Calculated properties

At the DFT (r2SCAN) level, InMn6Mo2Ti2W [Immm] shows a computed band gap of 0.00 eV.
According to DFT (r2SCAN), CaTiVCoCu [P-3m1] has a ρ_calc of 4.58 g/cm³, an E_hull (compound itself excluded from the hull) of 31 meV/atom, a cohesion energy of 4.19 eV/atom and a DOS at EF of 0.67 per eV per atom.
According to DFT (r2SCAN), Ca2Ni7 [R-3m] has a cell volume per atom of 13.9 Å^3/atom.
According to r2SCAN+rVV10, Bi2Te5W [C2] has a ρ_calc of 7.91 g/cm³, an E_hull (compound itself excluded from the hull) of 61 meV/atom and a cohesion energy of 3.40 eV/atom.